First-principles data

Within r2SCAN+rVV10, the ligand transfer F* + Si(CH3)3(NMe2) → NMe2* + SiF(CH3)3, which hands NMe2 to a top Al atom (originally bonded to 2 O and 2 F) on amorphous Al2O3 with 7.2 F per nm² (1.11 nm² cell) (remark: one patch of a glass that a learned potential made; the surface is metastable, as it has a lower form) is found to have a new nitrogen–aluminum bond length in the product of 1.76 angstrom.